Relaxed structures from a DFT study of a neutral N atom on Si's site in clean Si(001)-2×1, strained by −3.0% in its plane

They can include metastable forms and reference structures, such as a clean host or a free molecule. Learned potentials proposed many of the starting structures, and made any amorphous part.

A slab (H32NSi223, net moment 1 μB), relaxed in r2SCAN+rVV10 with the first 64 atoms held:
256
Lattice="14.9135 0 0 0 14.9135 0 0 0 32.5" pbc="T T F"
H 1.111 1.864 6
H 2.618 1.864 6
H 4.839 1.864 6
H 6.346 1.864 6
H 8.568 1.864 6
H 10.074 1.864 6
H 12.296 1.864 6
H 13.803 1.864 6
H 1.111 5.593 6
H 2.618 5.593 6
H 4.839 5.593 6
H 6.346 5.593 6
H 8.568 5.593 6
H 10.074 5.593 6
H 12.296 5.593 6
H 13.803 5.593 6
H 1.111 9.321 6
H 2.618 9.321 6
H 4.839 9.321 6
H 6.346 9.321 6
H 8.568 9.321 6
H 10.074 9.321 6
H 12.296 9.321 6
H 13.803 9.321 6
H 1.111 13.049 6
H 2.618 13.049 6
H 4.839 13.049 6
H 6.346 13.049 6
H 8.568 13.049 6
H 10.074 13.049 6
H 12.296 13.049 6
H 13.803 13.049 6
Si 0 1.864 6.993
Si 3.728 1.864 6.993
Si 7.457 1.864 6.993
Si 11.185 1.864 6.993
Si 0 5.593 6.993
Si 3.728 5.593 6.993
Si 7.457 5.593 6.993
Si 11.185 5.593 6.993
Si 0 9.321 6.993
Si 3.728 9.321 6.993
Si 7.457 9.321 6.993
Si 11.185 9.321 6.993
Si 0 13.049 6.993
Si 3.728 13.049 6.993
Si 7.457 13.049 6.993
Si 11.185 13.049 6.993
Si 0 0 8.38
Si 3.728 0 8.38
Si 7.457 0 8.38
Si 11.185 0 8.38
Si 0 3.728 8.38
Si 3.728 3.728 8.38
Si 7.457 3.728 8.38
Si 11.185 3.728 8.38
Si 0 7.457 8.38
Si 3.728 7.457 8.38
Si 7.457 7.457 8.38
Si 11.185 7.457 8.38
Si 0 11.185 8.38
Si 3.728 11.185 8.38
Si 7.457 11.185 8.38
Si 11.185 11.185 8.38
Si 1.864 0 9.777
Si 5.591 0 9.77
Si 9.321 0 9.765
Si 13.05 0 9.77
Si 1.864 3.729 9.766
Si 5.593 3.729 9.77
Si 9.321 3.728 9.762
Si 13.049 3.729 9.77
Si 1.864 7.457 9.767
Si 5.592 7.457 9.769
Si 9.321 7.457 9.763
Si 13.049 7.457 9.77
Si 1.864 11.185 9.766
Si 5.593 11.184 9.77
Si 9.321 11.185 9.763
Si 13.049 11.184 9.77
Si 9.321 1.866 11.149
Si 9.321 5.593 11.146
Si 9.321 9.321 11.146
Si 9.321 13.047 11.149
Si 1.864 1.873 11.162
Si 5.591 1.865 11.159
Si 13.051 1.865 11.159
Si 1.864 5.592 11.154
Si 5.593 5.593 11.16
Si 13.049 5.593 11.16
Si 1.864 9.321 11.154
Si 5.593 9.32 11.16
Si 13.049 9.32 11.16
Si 1.864 13.04 11.162
Si 5.591 13.049 11.159
Si 13.051 13.049 11.159
Si 7.462 1.865 12.54
Si 11.18 1.866 12.54
Si 0.003 5.592 12.546
Si 3.725 5.593 12.546
Si 7.465 5.593 12.541
Si 11.177 5.593 12.541
Si 0.003 9.321 12.546
Si 3.725 9.321 12.546
Si 7.465 9.32 12.541
Si 11.177 9.321 12.541
Si 7.461 13.048 12.541
Si 11.181 13.049 12.54
Si 0 1.874 12.553
Si 3.729 1.876 12.554
Si -0.001 13.039 12.554
Si 3.729 13.038 12.554
Si 0.014 0 13.928
Si 3.718 0.001 13.925
Si 7.472 0 13.926
Si 11.176 0 13.925
Si 7.463 3.729 13.929
Si 11.172 3.73 13.929
Si 0.012 7.456 13.935
Si 3.724 7.457 13.934
Si 7.477 7.456 13.93
Si 11.174 7.457 13.929
Si 7.463 11.183 13.929
Si 11.172 11.184 13.929
Si 3.73 3.743 13.952
Si 14.904 3.74 13.951
Si 3.73 11.171 13.951
Si 14.905 11.172 13.95
Si 1.867 0 15.337
Si 5.594 0.001 15.285
Si 9.326 0 15.336
Si 13.051 0 15.289
Si 1.859 3.73 15.339
Si 9.316 3.718 15.332
Si 5.612 3.755 15.328
Si 13.022 3.752 15.328
Si 1.869 7.457 15.338
Si 5.605 7.457 15.299
Si 9.328 7.457 15.346
Si 13.046 7.456 15.3
Si 1.86 11.184 15.339
Si 5.612 11.158 15.328
Si 9.317 11.196 15.332
Si 13.022 11.161 15.327
Si 1.862 1.865 16.733
Si 5.59 1.864 16.667
Si 9.32 1.86 16.736
Si 13.043 1.863 16.672
Si 1.866 5.593 16.732
Si 5.633 5.632 16.723
Si 9.324 5.579 16.727
Si 13.014 5.628 16.72
Si 1.866 9.321 16.731
Si 5.632 9.282 16.722
Si 9.324 9.334 16.727
Si 13.014 9.285 16.719
Si 1.862 13.049 16.732
Si 5.59 13.051 16.666
Si 9.32 13.054 16.736
Si 13.044 13.05 16.671
Si 3.759 1.865 18.086
Si 7.418 1.855 18.084
Si 11.215 1.858 18.093
Si 14.877 1.863 18.084
Si 3.765 5.59 18.087
Si 14.88 5.592 18.086
Si 3.764 9.324 18.087
Si 14.88 9.321 18.086
Si 3.759 13.049 18.085
Si 7.418 13.06 18.082
Si 11.215 13.056 18.091
Si 14.878 13.051 18.084
Si 7.491 5.629 18.158
Si 11.16 5.623 18.157
Si 7.49 9.284 18.157
Si 11.16 9.289 18.156
Si 3.754 0 19.469
Si 7.37 0 19.482
Si 11.197 -0.001 19.486
Si 14.832 0 19.471
Si 3.804 3.727 19.477
Si 7.422 3.718 19.466
Si 11.258 3.721 19.482
Si 14.88 3.727 19.47
Si 3.807 7.457 19.455
Si 14.808 7.457 19.46
Si 3.803 11.188 19.475
Si 7.42 11.196 19.463
Si 11.259 11.192 19.479
Si 14.88 11.187 19.469
Si 7.676 7.457 19.647
Si 10.951 7.457 19.629
Si 9.336 3.813 20.747
N 9.331 7.457 20.69
Si 9.336 11.099 20.74
Si 1.835 0.001 20.752
Si 1.884 3.729 20.755
Si 1.85 7.458 20.752
Si 1.884 11.185 20.755
Si 9.275 14.911 20.771
Si 5.654 7.457 20.943
Si 12.943 7.456 20.935
Si 5.548 0.001 20.965
Si 13.018 0 20.956
Si 5.621 3.73 20.959
Si 13.083 3.728 20.964
Si 5.62 11.184 20.957
Si 13.083 11.185 20.963
Si 9.295 5.88 21.864
Si 9.297 9.033 21.858
Si 1.863 1.864 22.122
Si 9.308 1.912 22.127
Si 1.864 5.595 22.121
Si 1.865 9.32 22.123
Si 9.309 12.995 22.124
Si 1.863 13.051 22.12
Si 5.589 1.868 22.384
Si 13.06 1.858 22.382
Si 5.578 5.606 22.361
Si 13.077 5.615 22.357
Si 5.578 9.309 22.36
Si 13.078 9.298 22.356
Si 5.59 13.046 22.382
Si 13.059 13.055 22.38
Si 11.052 5.576 23.495
Si 7.592 5.825 23.505
Si 7.596 9.093 23.498
Si 11.051 9.338 23.49
Si 11.099 1.962 23.644
Si 11.097 12.948 23.641
Si 0.093 1.74 23.68
Si 7.536 1.766 23.678
Si 3.636 1.986 23.675
Si 3.64 5.481 23.675
Si 0.095 5.719 23.683
Si 0.095 9.192 23.683
Si 3.642 9.437 23.677
Si 3.636 12.931 23.674
Si 7.535 13.15 23.678
Si 0.093 13.171 23.678
Si 8.418 3.806 24.261
Si 8.429 11.112 24.25
Si 2.744 0.002 24.424
Si 0.984 3.727 24.42
Si 2.742 7.459 24.428
Si 10.111 7.458 24.385
Si 0.984 11.184 24.419
Si 10.217 -0.001 24.452
Si 10.609 3.832 24.984
Si 10.614 11.081 24.988
Si 8.004 0 25.196
Si 3.187 3.733 25.207
Si 0.543 7.455 25.227
Si 7.907 7.462 25.2
Si 3.187 11.185 25.207
Si 0.543 14.912 25.217

A slab (H32NSi223, net moment 1 μB), relaxed in r2SCAN+rVV10 with the first 64 atoms held:
256
Lattice="14.9135 0 0 0 14.9135 0 0 0 32.5" pbc="T T F"
H 1.111 1.864 6
H 2.618 1.864 6
H 4.839 1.864 6
H 6.346 1.864 6
H 8.568 1.864 6
H 10.074 1.864 6
H 12.296 1.864 6
H 13.803 1.864 6
H 1.111 5.593 6
H 2.618 5.593 6
H 4.839 5.593 6
H 6.346 5.593 6
H 8.568 5.593 6
H 10.074 5.593 6
H 12.296 5.593 6
H 13.803 5.593 6
H 1.111 9.321 6
H 2.618 9.321 6
H 4.839 9.321 6
H 6.346 9.321 6
H 8.568 9.321 6
H 10.074 9.321 6
H 12.296 9.321 6
H 13.803 9.321 6
H 1.111 13.049 6
H 2.618 13.049 6
H 4.839 13.049 6
H 6.346 13.049 6
H 8.568 13.049 6
H 10.074 13.049 6
H 12.296 13.049 6
H 13.803 13.049 6
Si 0 1.864 6.993
Si 3.728 1.864 6.993
Si 7.457 1.864 6.993
Si 11.185 1.864 6.993
Si 0 5.593 6.993
Si 3.728 5.593 6.993
Si 7.457 5.593 6.993
Si 11.185 5.593 6.993
Si 0 9.321 6.993
Si 3.728 9.321 6.993
Si 7.457 9.321 6.993
Si 11.185 9.321 6.993
Si 0 13.049 6.993
Si 3.728 13.049 6.993
Si 7.457 13.049 6.993
Si 11.185 13.049 6.993
Si 0 0 8.38
Si 3.728 0 8.38
Si 7.457 0 8.38
Si 11.185 0 8.38
Si 0 3.728 8.38
Si 3.728 3.728 8.38
Si 7.457 3.728 8.38
Si 11.185 3.728 8.38
Si 0 7.457 8.38
Si 3.728 7.457 8.38
Si 7.457 7.457 8.38
Si 11.185 7.457 8.38
Si 0 11.185 8.38
Si 3.728 11.185 8.38
Si 7.457 11.185 8.38
Si 11.185 11.185 8.38
Si 5.591 -0.001 9.77
Si 13.051 0 9.77
Si 1.864 3.729 9.767
Si 5.592 3.729 9.771
Si 9.321 3.728 9.763
Si 13.049 3.729 9.771
Si 1.865 7.461 9.766
Si 5.593 7.459 9.77
Si 9.321 7.458 9.762
Si 13.05 7.459 9.77
Si 1.864 11.184 9.765
Si 5.592 11.184 9.77
Si 9.321 11.185 9.763
Si 13.049 11.185 9.77
Si 1.864 14.908 9.774
Si 9.321 14.911 9.764
Si 9.321 1.863 11.147
Si 9.321 5.595 11.146
Si 9.321 9.322 11.147
Si 1.864 1.865 11.156
Si 5.589 1.863 11.16
Si 13.052 1.863 11.16
Si 1.864 5.598 11.151
Si 5.592 5.596 11.16
Si 13.049 5.596 11.16
Si 1.865 9.324 11.155
Si 5.593 9.322 11.162
Si 13.049 9.321 11.162
Si 1.865 13.037 11.164
Si 5.59 13.048 11.16
Si 9.321 13.046 11.15
Si 13.052 13.049 11.16
Si 7.462 1.861 12.538
Si 11.18 1.861 12.538
Si 0.005 5.601 12.544
Si 3.723 5.602 12.545
Si 7.464 5.597 12.54
Si 11.177 5.597 12.54
Si 0.004 9.323 12.548
Si 3.725 9.326 12.549
Si 7.465 9.321 12.542
Si 11.176 9.321 12.543
Si 7.461 13.047 12.541
Si 11.182 13.048 12.541
Si 0.005 1.866 12.551
Si 3.723 1.866 12.552
Si 0 13.034 12.556
Si 3.729 13.036 12.556
Si 0.011 3.74 13.933
Si 3.723 3.741 13.933
Si 7.47 3.728 13.919
Si 11.178 3.729 13.919
Si 0.003 7.463 13.939
Si 3.717 7.465 13.94
Si 7.468 7.459 13.932
Si 11.163 7.46 13.933
Si 7.47 11.185 13.931
Si 11.181 11.185 13.932
Si 0.011 14.906 13.931
Si 3.714 14.907 13.933
Si 7.466 14.91 13.928
Si 11.169 14.911 13.929
Si 3.741 11.174 13.96
Si 14.91 11.171 13.96
Si 1.868 3.743 15.34
Si 5.604 3.748 15.294
Si 9.325 3.722 15.321
Si 13.045 3.745 15.295
Si 1.859 7.464 15.345
Si 5.597 7.468 15.305
Si 13.034 7.462 15.304
Si 1.869 11.186 15.346
Si 5.625 11.161 15.339
Si 9.326 11.199 15.333
Si 13.027 11.152 15.338
Si 1.862 14.909 15.345
Si 5.592 14.906 15.295
Si 9.317 14.909 15.342
Si 13.047 14.902 15.29
Si 9.314 7.457 15.35
Si 13.064 1.866 16.646
Si 1.867 1.872 16.724
Si 5.585 1.873 16.651
Si 9.322 1.865 16.725
Si 1.86 5.604 16.746
Si 5.606 5.612 16.685
Si 9.315 5.573 16.724
Si 13.026 5.609 16.688
Si 1.861 9.327 16.744
Si 5.642 9.292 16.742
Si 9.319 9.342 16.727
Si 12.996 9.283 16.744
Si 1.866 13.045 16.75
Si 5.612 13.047 16.689
Si 9.325 13.048 16.748
Si 13.043 13.041 16.682
Si 3.761 1.882 18.077
Si 7.412 1.879 18.062
Si 11.237 1.858 18.055
Si 14.887 1.871 18.076
Si 3.768 5.608 18.089
Si 7.442 5.617 18.11
Si 11.185 5.607 18.11
Si 14.866 5.599 18.09
Si 3.765 9.329 18.095
Si 14.872 9.324 18.099
Si 7.44 13.047 18.122
Si 11.216 13.032 18.111
Si 14.874 13.04 18.099
Si 3.773 13.051 18.098
Si 7.502 9.283 18.179
Si 11.134 9.266 18.18
Si 11.216 3.709 19.449
Si 3.804 0.019 19.46
Si 7.433 0.037 19.463
Si 11.287 0.014 19.457
Si 14.891 0.007 19.461
Si 3.764 3.742 19.472
Si 7.384 3.73 19.464
Si 14.838 3.729 19.47
Si 3.854 7.472 19.475
Si 14.806 7.462 19.474
Si 3.773 11.189 19.492
Si 7.401 11.181 19.528
Si 11.212 11.169 19.515
Si 14.824 11.181 19.5
Si 7.741 7.412 19.593
Si 10.905 7.397 19.606
N 9.316 7.204 20.439
Si 1.893 0.003 20.747
Si 9.37 0.185 20.71
Si 9.305 3.851 20.733
Si 1.875 7.448 20.739
Si 1.841 3.742 20.753
Si 1.843 11.193 20.76
Si 9.309 11.292 20.816
Si 5.618 0.041 20.939
Si 13.016 3.734 20.943
Si 5.747 7.472 20.931
Si 12.925 7.455 20.936
Si 13.097 0.014 20.952
Si 5.568 3.758 20.959
Si 5.575 11.193 20.998
Si 13.011 11.174 21.006
Si 9.318 5.946 21.733
Si 9.376 13.243 22.048
Si 1.863 1.869 22.106
Si 1.858 5.601 22.137
Si 1.851 9.313 22.099
Si 1.871 13.058 22.13
Si 9.338 2.014 22.15
Si 13.045 5.604 22.35
Si 5.58 1.89 22.379
Si 13.048 1.876 22.376
Si 5.581 5.642 22.362
Si 5.58 9.306 22.394
Si 13.013 9.282 22.408
Si 5.56 13.1 22.362
Si 13.068 13.075 22.382
Si 9.338 9.916 22.686
Si 7.652 5.706 23.408
Si 10.989 5.844 23.402
Si 7.565 13.154 23.544
Si 11.095 13.232 23.619
Si 3.627 1.774 23.667
Si 11.125 1.799 23.721
Si 0.093 1.974 23.663
Si 7.524 2.054 23.674
Si 0.063 5.47 23.682
Si 3.646 5.749 23.69
Si 3.611 9.199 23.659
Si 0.085 9.406 23.651
Si 0.095 12.927 23.688
Si 3.638 13.204 23.703
Si 7.421 9.223 23.845
Si 11.17 9.03 23.85
Si 10.16 3.824 24.195
Si 8.525 0.14 24.443
Si 2.738 3.763 24.413
Si 0.985 7.437 24.429
Si 2.746 11.2 24.406
Si 0.993 14.91 24.428
Si 10.542 11.154 24.534
Si 8.261 11.212 24.607
Si 8.338 7.379 24.859
Si 7.991 3.957 24.955
Si 3.193 0.041 25.227
Si 10.715 0.031 25.245
Si 0.535 3.72 25.201
Si 3.184 7.48 25.233
Si 0.542 11.156 25.187
Si 10.702 7.257 25.305

A slab (H32NSi223, net moment 1 μB), relaxed in r2SCAN+rVV10 with the first 64 atoms held:
256
Lattice="14.9135 0 0 0 14.9135 0 0 0 32.5" pbc="T T F"
H 1.111 1.864 6
H 2.618 1.864 6
H 4.839 1.864 6
H 6.346 1.864 6
H 8.568 1.864 6
H 10.074 1.864 6
H 12.296 1.864 6
H 13.803 1.864 6
H 1.111 5.593 6
H 2.618 5.593 6
H 4.839 5.593 6
H 6.346 5.593 6
H 8.568 5.593 6
H 10.074 5.593 6
H 12.296 5.593 6
H 13.803 5.593 6
H 1.111 9.321 6
H 2.618 9.321 6
H 4.839 9.321 6
H 6.346 9.321 6
H 8.568 9.321 6
H 10.074 9.321 6
H 12.296 9.321 6
H 13.803 9.321 6
H 1.111 13.049 6
H 2.618 13.049 6
H 4.839 13.049 6
H 6.346 13.049 6
H 8.568 13.049 6
H 10.074 13.049 6
H 12.296 13.049 6
H 13.803 13.049 6
Si 0 1.864 6.993
Si 3.728 1.864 6.993
Si 7.457 1.864 6.993
Si 11.185 1.864 6.993
Si 0 5.593 6.993
Si 3.728 5.593 6.993
Si 7.457 5.593 6.993
Si 11.185 5.593 6.993
Si 0 9.321 6.993
Si 3.728 9.321 6.993
Si 7.457 9.321 6.993
Si 11.185 9.321 6.993
Si 0 13.049 6.993
Si 3.728 13.049 6.993
Si 7.457 13.049 6.993
Si 11.185 13.049 6.993
Si 0 0 8.38
Si 3.728 0 8.38
Si 7.457 0 8.38
Si 11.185 0 8.38
Si 0 3.728 8.38
Si 3.728 3.728 8.38
Si 7.457 3.728 8.38
Si 11.185 3.728 8.38
Si 0 7.457 8.38
Si 3.728 7.457 8.38
Si 7.457 7.457 8.38
Si 11.185 7.457 8.38
Si 0 11.185 8.38
Si 3.728 11.185 8.38
Si 7.457 11.185 8.38
Si 11.185 11.185 8.38
Si 1.868 0.01 9.77
Si 5.591 0.002 9.769
Si 9.322 0.001 9.762
Si 13.046 0.006 9.775
Si 1.866 3.73 9.765
Si 5.593 3.73 9.769
Si 9.321 3.73 9.762
Si 13.048 3.729 9.772
Si 1.866 7.456 9.765
Si 5.593 7.456 9.769
Si 9.32 7.456 9.761
Si 13.047 7.456 9.771
Si 1.867 11.176 9.769
Si 5.592 11.184 9.769
Si 9.322 11.183 9.762
Si 13.046 11.176 9.776
Si 9.324 1.867 11.145
Si 9.319 5.593 11.146
Si 9.322 9.318 11.145
Si 1.862 13.05 11.141
Si 9.322 13.049 11.141
Si 1.879 1.879 11.165
Si 5.592 1.867 11.159
Si 13.039 1.873 11.173
Si 1.868 5.593 11.151
Si 5.595 5.593 11.161
Si 13.045 5.593 11.163
Si 1.876 9.309 11.164
Si 5.589 9.319 11.159
Si 13.035 9.309 11.176
Si 5.591 13.05 11.156
Si 13.049 13.048 11.155
Si 0.007 1.87 12.54
Si 7.466 1.862 12.533
Si 0.007 5.594 12.538
Si 3.728 5.594 12.547
Si 7.466 5.593 12.544
Si 11.17 5.592 12.546
Si 0.006 9.315 12.54
Si 7.463 9.323 12.532
Si 0.007 13.049 12.535
Si 3.718 13.05 12.533
Si 7.465 13.05 12.531
Si 11.177 13.047 12.535
Si 3.743 1.893 12.571
Si 11.161 1.884 12.563
Si 3.739 9.296 12.569
Si 11.156 9.295 12.568
Si 0.016 0.002 13.921
Si 3.717 0.003 13.919
Si 7.476 -0.001 13.917
Si 11.174 0 13.921
Si 0.009 3.734 13.928
Si 7.469 3.722 13.922
Si 0.014 7.452 13.93
Si 7.473 7.464 13.924
Si 0.007 11.183 13.92
Si 3.709 11.184 13.921
Si 7.466 11.186 13.917
Si 11.164 11.181 13.922
Si 3.754 3.768 13.979
Si 11.138 3.757 13.965
Si 3.756 7.424 13.976
Si 11.137 7.423 13.974
Si 1.868 0.003 15.332
Si 5.597 0.001 15.272
Si 13.051 0.003 15.28
Si 1.866 3.733 15.337
Si 13.038 3.734 15.287
Si 1.873 7.456 15.338
Si 13.044 7.453 15.29
Si 1.856 11.183 15.332
Si 5.588 11.187 15.274
Si 9.312 11.183 15.332
Si 13.042 11.181 15.28
Si 9.325 14.911 15.332
Si 5.654 3.788 15.36
Si 9.266 3.769 15.395
Si 5.656 7.409 15.357
Si 9.265 7.409 15.406
Si 5.592 1.867 16.644
Si 13.047 13.049 16.65
Si 5.588 13.052 16.647
Si 1.862 1.867 16.73
Si 9.32 1.864 16.724
Si 13.046 1.867 16.659
Si 1.907 5.594 16.728
Si 12.986 5.593 16.665
Si 1.861 9.322 16.733
Si 5.595 9.324 16.651
Si 9.318 9.319 16.729
Si 13.045 9.32 16.662
Si 1.86 13.05 16.723
Si 9.319 13.047 16.727
Si 5.866 5.602 16.85
Si 9.054 5.581 16.891
N 7.423 5.589 18.043
Si 3.767 1.875 18.072
Si 11.218 1.876 18.082
Si 14.874 1.863 18.081
Si 7.417 1.968 18.057
Si 3.86 5.596 18.075
Si 11.11 5.59 18.086
Si 14.868 5.594 18.069
Si 7.418 9.214 18.069
Si 3.766 9.321 18.075
Si 11.217 9.318 18.086
Si 14.873 9.318 18.084
Si 3.761 13.049 18.069
Si 11.223 13.046 18.073
Si 7.413 13.051 18.065
Si 14.873 13.05 18.072
Si 7.432 4.016 19.237
Si 7.378 7.172 19.259
Si 3.762 0.005 19.447
Si 7.373 0.051 19.437
Si 7.419 11.14 19.44
Si 11.226 0 19.453
Si 3.801 3.74 19.46
Si 11.263 3.739 19.478
Si 14.874 3.735 19.456
Si 11.214 7.45 19.47
Si 14.828 7.448 19.465
Si 3.757 7.452 19.456
Si 3.805 11.188 19.459
Si 11.268 11.187 19.469
Si 14.875 11.189 19.46
Si 14.832 14.909 19.465
Si 9.281 3.81 20.644
Si 1.843 0.003 20.73
Si 9.29 0.008 20.706
Si 1.881 3.745 20.734
Si 9.237 7.392 20.654
Si 1.836 7.455 20.736
Si 1.884 11.194 20.735
Si 9.335 11.196 20.722
Si 5.682 3.807 20.846
Si 5.567 0.012 20.928
Si 5.613 7.394 20.859
Si 5.628 11.181 20.934
Si 13.084 3.734 20.961
Si 13.017 7.444 20.96
Si 13.083 11.187 20.963
Si 13.019 14.909 20.956
Si 9.26 1.916 21.997
Si 9.257 9.29 22.018
Si 1.85 1.873 22.085
Si 1.857 5.6 22.114
Si 9.322 5.596 22.114
Si 1.849 9.324 22.09
Si 1.87 13.057 22.105
Si 9.316 13.068 22.095
Si 5.623 1.918 22.284
Si 5.614 9.279 22.297
Si 5.6 13.055 22.35
Si 13.043 1.863 22.372
Si 5.585 5.595 22.359
Si 13.05 5.588 22.398
Si 13.053 9.312 22.372
Si 13.062 13.051 22.392
Si 7.545 1.78 23.605
Si 3.657 2.001 23.591
Si 11.031 1.984 23.565
Si 7.536 9.2 23.623
Si 3.654 9.401 23.599
Si 11.047 9.379 23.577
Si 0.092 1.759 23.66
Si 11.091 5.433 23.682
Si 3.64 5.457 23.661
Si 0.095 5.722 23.685
Si 7.533 5.722 23.662
Si 0.096 9.212 23.668
Si 3.658 12.914 23.65
Si 11.093 12.918 23.667
Si 0.114 13.179 23.678
Si 7.54 13.187 23.653
Si 2.786 0.004 24.363
Si 1.004 3.736 24.408
Si 8.448 3.745 24.398
Si 2.743 7.442 24.394
Si 10.16 7.414 24.386
Si 1.011 11.188 24.418
Si 8.426 11.188 24.366
Si 10.158 14.904 24.359
Si 10.623 11.121 25.122
Si 0.593 0.023 25.191
Si 7.966 0.04 25.16
Si 3.213 3.701 25.182
Si 10.648 3.669 25.192
Si 0.551 7.472 25.21
Si 7.965 7.473 25.188
Si 3.235 11.147 25.162
